Computed values

r2SCAN predicts that CdZn5S6 (P3m1) (at 1 gigapascals) has an a of 3.837 angstrom, a c of 19.01 angstrom, a crystal density of 4.328 g/cm3, a mean distance to the closest neighbouring atom of 2.335 angstrom, a min. S–1NN distance of 2.311 angstrom and a longest S–X distance (X = first-shell neighbor) of 2.517 angstrom.
PBEsol gives TaNbN2 (Imm2) (-1.5% (001) biaxial strain) an a of 2.842 angstrom, a b-axis lattice constant of 2.843 angstrom, a c of 10.29 angstrom, a crystal density of 12.06 g/cm3, a mean distance to the closest neighbouring atom of 2.181 angstrom and a min. Nb–1NN distance of 2.185 angstrom.
PBE gives cupric oxide (CuO) (P42/mmc) an a of 2.944 angstrom, a c of 5.160 angstrom, a crystal density of 5.907 g/cm3 and a mean distance to the closest neighbouring atom of 1.957 angstrom. Experimentally, CuO (tenorite, C2/c) has a density of 6.5 g/cm³.
PBEsol predicts that CoFe (Cmmm) (uniaxial [001] strain of +0.75%) has an a of 2.775 angstrom, a b-axis lattice constant of 4.000 angstrom, a c of 3.986 angstrom, a crystal density of 8.615 g/cm3, a mean distance to the closest neighbouring atom of 2.429 angstrom and a min. Fe–1NN distance of 2.429 angstrom. In experiments on unstrained CoFe (phase not stated), the density is 8031 kg/m³.
PBE predicts that Ca2BiTaO6 (I4/m) (at 2.5 gigapascals) has an a of 5.789 angstrom, a c of 8.445 angstrom, a crystal density of 6.643 g/cm3, a mean distance to the closest neighbouring atom of 2.117 angstrom, a min. O–1NN distance of 1.972 angstrom and a longest O–X distance (X = first-shell neighbor) of 2.000 angstrom.
PBE predicts that AgIn2 (R3m) (uniaxial [11-20] strain of -0.75%) has an a of 3.465 angstrom, a c of 20.81 angstrom, a crystal density of 7.826 g/cm3, a mean distance to the closest neighbouring atom of 2.959 angstrom, a min. In–1NN distance of 2.955 angstrom and a longest In–X distance (X = first-shell neighbor) of 3.465 angstrom.
PBE predicts that Nb3W2Mo (P3m1) (uniaxial [11-20] strain of +1.6%) has an a of 4.570 angstrom, a c of 5.574 angstrom, a crystal density of 12.10 g/cm3, a mean distance to the closest neighbouring atom of 2.769 angstrom, a min. W–1NN distance of 2.766 angstrom and a longest W–X distance (X = first-shell neighbor) of 2.827 angstrom.
PBEsol predicts that ZrNbSi2 (Pmmm) (at 10 GPa) has an a of 3.639 angstrom, a b-axis lattice constant of 3.777 angstrom, a c of 4.495 angstrom, a crystal density of 6.458 g/cm3, a mean distance to the closest neighbouring atom of 2.622 angstrom and a min. Zr–1NN distance of 2.622 angstrom.
PBEsol gives cadmium fluoride (CdF2) (P42/mnm) (-1.2% (001) biaxial strain) an a of 5.059 angstrom, a c of 3.559 angstrom, a crystal density of 5.484 g/cm3, a mean distance to the closest neighbouring atom of 2.204 angstrom, a min. Cd–1NN distance of 2.204 angstrom and a longest Cd–X distance (X = first-shell neighbor) of 2.248 angstrom. Measurements on unstrained CdF2 (fluorite, Fm-3m) find a density of 6.386 g/cm³ (295 K, X-ray).
PBE predicts that AlInO3 (R-3c) (+1% biaxial strain in the (0001) plane) has an a of 5.283 angstrom, a c of 12.94 angstrom, a crystal density of 6.045 g/cm3, a mean distance to the closest neighbouring atom of 1.976 angstrom, a min. Al–1NN distance of 1.944 angstrom and a longest Al–X distance (X = first-shell neighbor) of 1.944 angstrom.
PBEsol gives WMoN3F3 (Cm) an a of 7.809 angstrom, a b-axis lattice constant of 7.985 angstrom, a c of 3.944 angstrom, a crystal density of 5.117 g/cm3, a mean distance to the closest neighbouring atom of 1.854 angstrom and a cell angle beta (conventional cell) of 90.68 deg.
PBEsol gives CrTiNbN3 (P3m1) an a of 3.006 angstrom, a c of 7.224 angstrom, a crystal density of 6.898 g/cm3, a mean distance to the closest neighbouring atom of 2.087 angstrom, a min. N–1NN distance of 2.055 angstrom and a longest N–X distance (X = first-shell neighbor) of 2.187 angstrom.